First-principles data

Within r2SCAN with spin–orbit coupling, n-type carriers in monoclinic V2SnSrO8 in C2/c, No. 15 is found to have a Seebeck coefficient at 900 K (doping 1e+18 per cm³) of -792 μV/K, a Seebeck coefficient at 900 K (doping 1e+19 per cm³) of -594 μV/K, a Seebeck coefficient at 900 K (doping 1e+20 per cm³) of -395 μV/K and a Seebeck coefficient at 900 K (doping 1e+21 per cm³) of -192 μV/K.

Within r2SCAN meta-GGA, KCaP3O9 in P-6c2 (remark: signs depend on the cell's orientation) is found to have an ions' part of the Pockels coefficient (r22) of -0.24 pm/V.